Calculated properties

formula & symmetry & case & method & remark & result \\
\hline
gas-phase ion-pair formation e⁻ + iPrNH2 → CH3CH(CH2)NH2⁺ (rearranged) + H⁻ + e⁻ & - & parent molecule: isopropylamine & B2GP-PLYP-D3(BJ)//ωB97X-D3(BJ) & not checked against measurements & reaction threshold energy from thermochemistry at 0 K 8.45 eV \\
reaction Ti(CH3)(Cp)* → Ti(Cp)* + CH3* on Si-terminated C49-TiSi2(021) (axes a < c < b) & - & - & RPBE//rev-vdW-DF2 & this method puts whole depositions too far uphill & reaction energy at infinite separation of the adsorbed species -1.33 eV \\
one Ag adatom on free-standing graphene with an alternating N,O rim-substituted divacancy (4 substituted sites) & - & - & RPBE on r2SCAN+rVV10 geometries & not checked against measurements & ΔE‡ for passage through the sheet, relative to the landing site 1.49 eV \\
SiO$_{2}$(101) surface (α-cristobalite) bearing 4.9 OH/nm² as single silanols & - & reaction O-H* + SiMe3(NC4H8) → O-SiMe2(NC4H8)* + CH4 (first ligand exchange), 1.63 nm² surface cell & transition-state theory on HSE06-D3(BJ)//r2SCAN+rVV10 & r2SCAN+rVV10 missed its lab check on barriers & log k (base 10, s⁻¹) referenced to the adsorbed state, T = 100 °C -14.6; log k (base 10, s⁻¹) referenced to the adsorbed state, T = 200 °C -9.1; log k (base 10, s⁻¹) referenced to the adsorbed state, T = 300 °C -5.5; log k (base 10, s⁻¹) referenced to the adsorbed state, T = 400 °C -3.0 \\
amorphous Si4O5N2 & - & one HF molecule, at one cell's bottleneck, in a ring of 6 Si, 3 N and 3 O atoms, centred 2.16 Å from the nearest atom of the undisturbed glass, closest contact H to N 1.48 Å & transition-state theory on r2SCAN+rVV10 & not checked against measurements; a learned potential made the glass; for the intact gas, which may also react with the glass; uncertain by an order of magnitude or more; a real film may be far more permeable & decadic logarithm of the gas permeability coefficient in mol·m⁻¹·s⁻¹·Pa⁻¹ for that cell at infinite dilution and 200 °C -22.3; decadic logarithm of the gas permeability coefficient in mol·m⁻¹·s⁻¹·Pa⁻¹ for that cell at infinite dilution and 400 °C -20.3; decadic logarithm of the gas permeability coefficient in mol·m⁻¹·s⁻¹·Pa⁻¹ for that cell at infinite dilution and 900 °C -18.1 \\
bare (110) face of molybdenum & - & reaction Mo(C6H6)2 → C12H11Mo* + H* (by C-H scission) at a full inhibitor layer of aniline (bound by aniline → C6H6N* + ½ H2; 2.6 per nm²), lateral cell area 1.54 nm², under 10 Pa of gas & transition-state theory on rev-vdW-DF2//r2SCAN+rVV10 & not checked against measurements; a structure isn't fully relaxed; an unconfirmed saddle; the inhibitors move aside, over an unknown barrier; with estimated vibrations & base-10 logarithm of the reactive sticking coefficient, 250 °C -17.0 \\
first transition state in the aqueous cleavage of the Ge-O bond of Ge(OH)3-OSiH3 (a cluster model of SiGe's oxide) by acetic acid & - & 3 further explicit waters, etchant at 1 mol/L, associative path; at this point: Ge-O forms and H transfer & B3LYP-D4/C-PCM & - & distance between the central Ge and the leaving O 1.778 Å; magnitude of the imaginary vibrational frequency 471 1/cm; internuclear distance of the nascent Ge–O bond 2.697 Å; ∠(incoming group···central atom–leaving group) 175 ° \\
isolated neutral Te–Ba diatomic system & - & lowest electronic state found, head-on collision, vs. center-of-mass energy & scalar-relativistic r2SCAN & not checked against measurements & distance of closest approach at 1 eV 2.218 Å; distance of closest approach at 3 eV 2.134 Å; distance of closest approach at 10 eV 1.946 Å; distance of closest approach at 30 eV 1.674 Å; distance of closest approach at 100 eV 1.330 Å; distance of closest approach at 300 eV 1.028 Å \\
Sr$_{2}$Rh$_{5}$B$_{4}$ & Fmmm & relaxed using the r2SCAN functional, a the shortest axis and c the longest & PBEsol + Boltzmann transport with a constant mean free path & the same calculation in r2SCAN missed its lab check & Hall carrier concentration n$_{H}$ at 295 K (from the magnitude of the mean R$_{H}$) 1.41 ×10²² cm⁻³; Hall mobility μ$_{H}$ at 295 K per nanometer of mean free path 2.31 cm2/V·s \\
amorphous WO3 with 4.1 OH per nm² (a model of tungsten's native oxide) versus amorphous HfO2 with 6.7 OH per nm² & - & initial uptake of tetrakis(dimethylamido)hafnium after the inhibitor acetylacetone (enol) (100 Pa; a layer with a one-molecule gap in each cell wherever it stays), precursor at 10 Pa & transition-state theory on optB88-vdW//r2SCAN+rVV10 (no better than guessing on published processes) & r2SCAN+rVV10 missed its lab check on sticking probabilities; first steps on ideal surfaces, not a film's selectivity; one patch of a glass that a learned potential made; the limits are for a further step that takes 1 s or no time; this approach missed its lab check on selectivity; uptake on HfO2 is rough; uptake on oxidised W is rough & lower-bound log₁₀ uptake-rate ratio, oxidised W/HfO$_{2}$, at 150 °C 4.8; lower-bound log₁₀ uptake-rate ratio, oxidised W/HfO$_{2}$, at 250 °C 5.9; lower-bound log₁₀ uptake-rate ratio, oxidised W/HfO$_{2}$, at 350 °C 6.6; upper limit of log10 of the uptake rate on oxidised W over that on HfO$_{2}$ at 150 °C 15.5; upper limit of log10 of the uptake rate on oxidised W over that on HfO$_{2}$ at 250 °C 14.5; upper limit of log10 of the uptake rate on oxidised W over that on HfO$_{2}$ at 350 °C 13.8 \\
amorphous In-Zn oxide (In:Zn = 1:3) & - & Zn atom (bonded to 4 O at 1.92 to 1.99 Å), defect-free, quenched sample 3 & LAK on r2SCAN geometries & such values missed their lab check; a learned potential made the glass & ⁶⁷Zn NQCC (C_Q) -15.1 MHz \\
perovskite phase of BaZrO$_{3}$ & - & single-domain (111) film, +2% epitaxial strain, R$\bar{3}$c phase, pseudocubic setting a ≤ b ≤ c, T = 0 K, fixed strain & r2SCAN+rVV10 with PBEsol's Born charges and ε∞ & not checked against measurements & out-of-plane ε$_{r}$ between E = −1 and +1 MV/cm 49.5; through-thickness polarization induced by a 1 MV/cm field 4.30 μC/cm²; volumetric energy storage density (ESD) at 1 MV/cm applied across the film thickness 2.13 J/cm³ \\
4H-silicon carbide & - & $\mathrm{Co_{Si}}$ center, 4H polytype, charge -1, spin 2, on the hexagonal site of Si, about Cs symmetry, nucleus: C with 4 Si at 1.88 to 1.89 Å, 4.75 Å from the atom with the most spin, mean of 3 alike & hybrid DFT (HSE06) & the ground state is unsure & ¹³C isotropic hyperfine parameter a$_{iso}$ 2.89 MHz; dipolar part of the ¹³C hyperfine interaction, (A∥ − A$_{iso}$)/2 0.58 MHz; net unpaired spin inside the atomic Voronoi polyhedron 0.018 electrons; PAW-sphere s spin population of the atom 0.002 electrons; integrated p spin density inside the atomic PAW sphere 0.009 electrons \\
the gas-phase reaction Ta(GeH3)Cl4 → TaCl4 + GeH3 & - & - & PBE0-D3(BJ) & - & interatomic distance from tantalum to the germanium atom of the leaving ligand in the reactant 2.676 Å; total bond order to the leaving ligand (Wiberg-Mayer analysis) 0.88; relaxed force constant of the breaking bond 131 N/m; net Bader charge on the leaving group in the reactant -0.07 e; D$_{e}$ to unrelaxed fragments 223 kJ/mol \\
w-aluminum nitride & - & $\mathrm{Fe_{i}}$ center, charge state +2, free-carrier scattering neglected, defect concentration 1 × 10²⁰ cm⁻³ & r2SCAN + T-matrix and Boltzmann transport & this method missed its lab check on dopants that give free carriers; the defect's scattering is probably a little low & average rate of phonon scattering by defects at 2 THz from bond-stiffness changes alone 0.18 ns⁻¹; average rate of phonon scattering by defects at 3 THz from bond-stiffness changes alone 0.91 ns⁻¹; average rate of phonon scattering by defects at 4 THz from bond-stiffness changes alone 2.8 ns⁻¹; average rate of phonon scattering by defects at 6 THz from bond-stiffness changes alone 25 ns⁻¹; average rate of phonon scattering by defects at 8 THz from bond-stiffness changes alone 97 ns⁻¹; average rate of phonon scattering by defects at 12 THz from bond-stiffness changes alone 110 ns⁻¹ \\
H$_{3}$PO$_{4}$-promoted Si–O hydrolysis in water of Si(CH$_{3}$)$_{3}$-OSiH$_{3}$ (a cluster model of low-k organosilicate glass) & - & microsolvated by 3 additional H2O, c(etchant) = 1 mol/L, direct path without an adduct & LC-ωPBE-D3(BJ)/SMD//B3LYP-D4 & this method missed its lab check & Gibbs energy of activation at 25 °C taken as the largest increase from the reactants or any preceding minimum 100.4 kJ/mol; decadic logarithm of the Eyring–Polanyi rate per bond in s⁻¹ at 25 °C with etchant at 1 mol dm⁻³ -4.8 \\